- hexagonal Al₃NiY₃Zn₂ (P6̄2m, no. 189): BLYP density of states within about 0.2 eV of the Fermi energy 0.697 states/eV per atom
- (101̄0)-oriented rhombohedral NTi₃ surface (R3̄c, no. 167), film 5.9 angstroms in thickness: PBEsol density of states within about 0.2 eV of the Fermi energy 1.075 states/eV per atom
- Ti3Mo2Al (P4/mmm), (110) surface, 9.1 Å film: SCAN+rVV10 density of states within about 0.2 eV of the Fermi energy 1.087 states/eV per atom
- Pd7In3 (C2/m), (110) surface, 7.8 Å film: r2SCAN+SOC density of states within about 0.2 eV of the Fermi energy 0.398 states/eV per atom
- LaCu2 (I41/amd), (100) surface, 11.9 Å film: r²SCAN density of states within about 0.2 eV of the Fermi energy 0.573 states/eV per atom
- Ta4Cr, (100) film, about 7 Å thick ({210} on the underlying cubic axes), with Hf for the outermost Ta: PBEsol density of states within about 0.2 eV of the Fermi energy 1.301 states/eV per atom
- (001)-oriented orthorhombic AlAu₅Pd₆ surface (Immm, no. 71), film 12.4 angstroms in thickness: r²SCAN density of states within about 0.2 eV of the Fermi energy 0.346 states/eV per atom
- (010)-oriented orthorhombic Ge₂MoSi₂W surface (Amm2, no. 38), film 9.2 angstroms in thickness: HSE06 (remark: doubtful) density of states within about 0.2 eV of the Fermi energy 0.321 states/eV per atom
- (101̄0)-oriented hexagonal AlCo₃Zr₂ surface (P6₃/mmc, no. 194), film 13.1 angstroms in thickness: HSE03 density of states within about 0.2 eV of the Fermi energy 0.688 states/eV per atom
- (001)-oriented tetragonal Co₄Ge₄ScSn₂ surface (I4̄2m, no. 121), film 4.1 angstroms in thickness: HSE06 density of states within about 0.2 eV of the Fermi energy 0.465 states/eV per atom
- (001)-oriented triclinic MoTi₅ surface (P1̄, no. 2), film 13.2 angstroms in thickness: PBEsol density of states within about 0.2 eV of the Fermi energy 1.506 states/eV per atom
- (001)-oriented orthorhombic GaIn₄Te₅ surface (Immm, no. 71), film 10.8 angstroms in thickness: r²SCAN density of states within about 0.2 eV of the Fermi energy 0.390 states/eV per atom